When the HfTi3N4 (0001) surface (space group P63/mmc, hexagonal) is calculated with r2SCAN meta-GGA, the surface energy is 2.43 J/m^2.
When the Ag16BiTa15O48 (11-20) surface (space group R-3, rhombohedral) is calculated with r2SCAN meta-GGA (remark: may be polar), the surface energy is 1.16 J/m^2.